Calculated properties

compound & case & theory & remark & work function of the uncoated surface [eV] \\
\hline
bare Mo(110) substrate & ordered monolayer of the amine C10H6F17N (R-NH2 → RNH2*, R = 1H,1H,2H,2H-perfluorodecyl), grafting density 2.38 molecules/nm², 1 per simulation cell & optB88-vdW on rev-vdW-DF2 geometries & not checked against measurements; noisy by about 0.05 eV & 4.85 \\
bare W(110) substrate & ordered monolayer of the phosphonic acid C2H7O3P (R-PO(OH)2 → RPO3H* + ½ H2, R = ethyl), grafting density 4.04 molecules/nm², 2 per simulation cell & optB88-vdW on rev-vdW-DF2 geometries & not checked against measurements; noisy by about 0.05 eV & 5.07 \\
bare Au(111) substrate & ordered monolayer of the thiol C10H5F17S (R-SH → RS* + ½ H2, R = 1H,1H,2H,2H-perfluorodecyl), grafting density 2.75 molecules/nm², 1 per simulation cell & rev-vdW-DF2 & not checked against measurements; without the herringbone reconstruction & 5.47 \\
bare Cu(100) substrate & ordered monolayer of the thiol C12H10S (R-SH → RS* + ½ H2, R = biphenyl-4-yl), grafting density 5.26 molecules/nm², 2 per simulation cell & optB88-vdW on rev-vdW-DF2 geometries & not checked against measurements; noisy by about 0.05 eV & 4.84 \\
bare Ir(111) substrate & ordered monolayer of the phosphonic acid C8H19O3P (R-PO(OH)2 → RPO3H* + ½ H2, R = octyl), grafting density 4.49 molecules/nm², 2 per simulation cell & optB88-vdW on rev-vdW-DF2 geometries & not checked against measurements; noisy by about 0.05 eV & 5.77 \\
bare Ru(0001) substrate & ordered monolayer of the thiol C4H10S (R-SH → RS* + ½ H2, R = butyl), grafting density 5.29 molecules/nm², 1 per simulation cell & optB88-vdW on rev-vdW-DF2 geometries & not checked against measurements; noisy by about 0.05 eV & 5.32 \\
bare Pt(111) substrate & ordered monolayer of the thiol C6H6S (R-SH → RS* + ½ H2, R = phenyl), grafting density 3.75 molecules/nm², 1 per simulation cell & optB88-vdW on rev-vdW-DF2 geometries & not checked against measurements; noisy by about 0.05 eV & 6.00 \\
bare Ag(111) substrate & ordered monolayer of the thiol C2H6S (R-SH → RS* + ½ H2, R = ethyl), grafting density 5.56 molecules/nm², 2 per simulation cell & BEEF-vdW on rev-vdW-DF2 geometries & not checked against measurements & 4.65 \\